{"compound": "amorphous ternary oxide containing indium and gallium in a mole ratio of 1 to 1", "system": "Ga atom (bonded to 6 O; 3.68 Å from the defect) at interstitial H (charge -1; as a hydroxyl; nearest metals In at 2.4 Å, In at 2.5 Å, Ga at 2.8 Å, In at 2.9 Å and In at 3.0 Å)", "method": "DFT (r2SCAN)", "remark": "such values missed their lab check; a learned potential made the glass; it may ionize in a larger cell; metals trap two of the electrons, and in HSE06 such forms are almost never as stable as charge +1; includes a lasting rearrangement of the glass", "C_Q(⁷¹Ga) [MHz]": 12.6, "η (EFG)": 0.73}
{"compound": "amorphous InGaZnO4 (cooled at 270 K/ps)", "system": "H atom (of a hydroxyl; nearest O at 0.977 and 1.81 Å; its O has Zn at 2.15 Å (which has 3 O), In at 2.18 Å (6 O), In at 2.37 Å (5 O)) at interstitial H (charge -1; as a hydroxyl; nearest metals Ga at 2.4 Å, In at 2.5 Å, Zn at 2.5 Å, In at 2.8 Å and In at 2.8 Å)", "method": "DFT (r2SCAN)", "remark": "such values missed their lab check, which had only other elements; a learned potential made the glass; metals trap two of the electrons, and in HSE06 such forms are almost never as stable as charge +1; includes a lasting rearrangement of the glass", "²H quadrupole coupling constant C_Q [MHz]": 0.255, "η (EFG)": 0.03}
{"compound": "Mo", "space_group": "Im-3m", "system": "cleavage on the (100) plane, cut between atomic planes 1.58 Å apart", "method": "DFT (r2SCAN)", "remark": "not checked against measurements; r2SCAN probably overstates the clean faces' magnetism", "Griffith work of fracture after relaxation in a 1×1 in-plane cell (both fracture surfaces together) [J/m2]": 7.01, "rigid W_sep (both faces together, unrelaxed) [J/m2]": 7.61, "maximum traction under rigid separation [GPa]": 43.5, "crack opening at the maximum of the traction–separation curve [Å]": 0.68, "unrelaxed cleavage energy per broken bond [eV]": 0.79}
{"compound": "sodium adatom on copper (100)", "method": "transition-state theory on PBEsol with r2SCAN+rVV10's prefactor", "remark": "the same calculation in r2SCAN+rVV10 missed its lab check on barriers", "jump rate per path along the easiest diffusion direction at 25 °C [s⁻¹]": 7.4e+10}